[r2SCAN+rVV10] (001)-oriented Pd2Te surface [I4/mmm], 4.1 Å thin film: electron work function = 4.25 eV